DFT results

## Hf₂N₂O [P1]
a calculation of effective masses (r²SCAN on HSE06's structure, without spin-orbit coupling) results
energy separation to the next band at the valence band maximum: 0.34 eV

## Mg2InPN4 [Pmn21]
a calculation of effective masses (r²SCAN on HSE06's structure, without spin-orbit coupling) results
energy separation to the next band at the valence band maximum: 0.61 eV

## BiAsO3 [P21/c]
a calculation of effective masses (r²SCAN on HSE06's structure, without spin-orbit coupling) results
energy separation to the next band at the valence band maximum: 0.35 eV

## O₇P₂Sn [P2₁/c]
a calculation of effective masses (r²SCAN on HSE06's structure, without spin-orbit coupling) results
energy separation to the next band at the valence band maximum: 0.04 eV

## LiNaTe [P4/nmm]
a calculation of effective masses (r²SCAN on HSE06+D3's structure, without spin-orbit coupling) results
energy separation to the next band at the valence band maximum: 0.00 eV

## As₂Ca₂O₇ [Imma]
a calculation of effective masses (r²SCAN on HSE06's structure, without spin-orbit coupling) results
energy separation to the next band at the valence band maximum: 0.37 eV